Li3ScCl6 in P63/mcm | an optimally tuned hybrid (PBE-based) | calculated smallest vertical gap minus fundamental gap at the optimally tuned hybrid level: 0.00 eV | tuned short-range Hartree–Fock exchange fraction: 46.5 % | spread of the WF selected for tuning: 1.33 Å²
KCu2PaSe4 in C2/m, #12 | an optimally tuned hybrid (PBE-based, with a spin-orbit correction) | calculated smallest vertical gap minus fundamental gap at the optimally tuned hybrid level: 0.32 eV
Be2SnGeP4 in P222_1, #17 | an optimally tuned hybrid (PBE-based, with a spin-orbit correction) | calculated smallest vertical gap minus fundamental gap at the optimally tuned hybrid level: 0.03 eV
SrCaYAgHg2O6 in P2_1/m, #11 | an optimally tuned hybrid (PBE-based, with a spin-orbit correction) | calculated smallest vertical gap minus fundamental gap at the optimally tuned hybrid level: 0.12 eV
Bi3InS6 in P2_1/m, #11 | an optimally tuned hybrid (PBE-based, with a spin-orbit correction) | calculated smallest vertical gap minus fundamental gap at the optimally tuned hybrid level: 0.08 eV
TaO(AsO4) in Cmc2_1, #36 | an optimally tuned hybrid (PBE-based, with a spin-orbit correction) | calculated smallest vertical gap minus fundamental gap at the optimally tuned hybrid level: 0.00 eV
α-AlF3 in R-3c | an optimally tuned hybrid (PBE-based) | calculated smallest vertical gap minus fundamental gap at the optimally tuned hybrid level: 0.00 eV | tuned short-range Hartree–Fock exchange fraction: 48.6 % | spread of the WF selected for tuning: 0.52 Å²
MgHgGe2P4 in I-4, #82 | an optimally tuned hybrid (PBE-based, with a spin-orbit correction) | calculated smallest vertical gap minus fundamental gap at the optimally tuned hybrid level: 0.00 eV
AgHg2BS4 in Pmn21 | an optimally tuned hybrid (PBE-based, with a spin-orbit correction) | calculated smallest vertical gap minus fundamental gap at the optimally tuned hybrid level: 0.00 eV
RbPb4(AsO4)3 in P63 | an optimally tuned hybrid (PBE-based, with a spin-orbit correction) | calculated smallest vertical gap minus fundamental gap at the optimally tuned hybrid level: 0.10 eV
Cd2ZnBeS4 in I-4 | an optimally tuned hybrid (PBE-based, with a spin-orbit correction) | calculated smallest vertical gap minus fundamental gap at the optimally tuned hybrid level: 0.00 eV
RbCaVO4 in P2_1/m, #11 | an optimally tuned hybrid (PBE-based, with a spin-orbit correction) | calculated smallest vertical gap minus fundamental gap at the optimally tuned hybrid level: 0.00 eV
WB6O12 in R-3, #148 | an optimally tuned hybrid (PBE-based, with a spin-orbit correction) | calculated smallest vertical gap minus fundamental gap at the optimally tuned hybrid level: 0.20 eV
disodium calcium diphosphate (Na2CaP2O7) in P-1, #2 | an optimally tuned hybrid (PBE-based) | calculated smallest vertical gap minus fundamental gap at the optimally tuned hybrid level: 0.05 eV | tuned short-range Hartree–Fock exchange fraction: 37.4 % | spread of the WF selected for tuning: 0.93 Å²
YSbI6 in R3, #146 | an optimally tuned hybrid (PBE-based, with a spin-orbit correction) | calculated smallest vertical gap minus fundamental gap at the optimally tuned hybrid level: 0.04 eV
Bi3SbS6 in Pc, #7 | an optimally tuned hybrid (PBE-based, with a spin-orbit correction) | calculated smallest vertical gap minus fundamental gap at the optimally tuned hybrid level: 0.06 eV
BaAg2GeS4 in I-42m, #121 | an optimally tuned hybrid (PBE-based, with a spin-orbit correction) | calculated smallest vertical gap minus fundamental gap at the optimally tuned hybrid level: 0.50 eV
HgZn4Te5 in R3m, #160 | an optimally tuned hybrid (PBE-based, with a spin-orbit correction) | calculated smallest vertical gap minus fundamental gap at the optimally tuned hybrid level: 0.00 eV
SiOSe in Pnma, #62 | an optimally tuned hybrid (PBE-based, with a spin-orbit correction) | calculated smallest vertical gap minus fundamental gap at the optimally tuned hybrid level: 0.52 eV
CuMg(SO4)F in P-1, #2 | an optimally tuned hybrid (PBE-based, with a spin-orbit correction) | calculated smallest vertical gap minus fundamental gap at the optimally tuned hybrid level: 0.13 eV
orthorhombic InS in Pnnm | an optimally tuned hybrid (PBE-based, with a spin-orbit correction) | calculated smallest vertical gap minus fundamental gap at the optimally tuned hybrid level: 0.56 eV
Zn2SeS in P-4m2, #115 | an optimally tuned hybrid (PBE-based, with a spin-orbit correction) | calculated smallest vertical gap minus fundamental gap at the optimally tuned hybrid level: 0.00 eV
cubic gallium monoarsenide | an optimally tuned hybrid (PBE-based, with a spin-orbit correction) | calculated smallest vertical gap minus fundamental gap at the optimally tuned hybrid level: 0.00 eV
Ge2SeS3 in P42/nmc | an optimally tuned hybrid (PBE-based, with a spin-orbit correction) | calculated smallest vertical gap minus fundamental gap at the optimally tuned hybrid level: 0.00 eV
SrZn2As2 in P-3m1 | an optimally tuned hybrid (PBE-based, with a spin-orbit correction) | calculated smallest vertical gap minus fundamental gap at the optimally tuned hybrid level: 0.00 eV
Cs3Al3Sb4 in P21/c | an optimally tuned hybrid (PBE-based, with a spin-orbit correction) | calculated smallest vertical gap minus fundamental gap at the optimally tuned hybrid level: 0.00 eV
AcWO4Cl in P21/c | an optimally tuned hybrid (PBE-based, with a spin-orbit correction) | calculated smallest vertical gap minus fundamental gap at the optimally tuned hybrid level: 0.02 eV
Cs2GeSe3 in C2/m, #12 | an optimally tuned hybrid (PBE-based, with a spin-orbit correction) | calculated smallest vertical gap minus fundamental gap at the optimally tuned hybrid level: 0.09 eV
Lu2ZnSe4 in P63mc | an optimally tuned hybrid (PBE-based, with a spin-orbit correction) | calculated smallest vertical gap minus fundamental gap at the optimally tuned hybrid level: 0.00 eV
K6Si2H5S4F in P2_1, #4 | an optimally tuned hybrid (PBE-based) | calculated smallest vertical gap minus fundamental gap at the optimally tuned hybrid level: 0.00 eV | tuned short-range Hartree–Fock exchange fraction: 45.5 % | spread of the WF selected for tuning: 3.05 Å²
Be2SnSiP4 in Pmn2_1, #31 | an optimally tuned hybrid (PBE-based, with a spin-orbit correction) | calculated smallest vertical gap minus fundamental gap at the optimally tuned hybrid level: 0.53 eV
KSnP in R3m | an optimally tuned hybrid (PBE-based, with a spin-orbit correction) | calculated smallest vertical gap minus fundamental gap at the optimally tuned hybrid level: 0.39 eV